{"formula": "low-density a-InGaZnO4 (ρ = 5.53 g/cm³)", "case": "O atom (bonded to 2 Ga and 2 Zn; to 2 Ga and 1 Zn without the defect; 3.76 Å from the defect) at interstitial H (charge +1; as a hydroxyl; nearest metals In at 2.5 Å, Zn at 2.6 Å, Zn at 2.8 Å, Ga at 2.9 Å and Zn at 3.2 Å)", "xc": "LAK on r2SCAN geometries", "remark": "such values missed their lab check; a learned potential made the glass", "¹⁷O C_Q [MHz]": 3.61}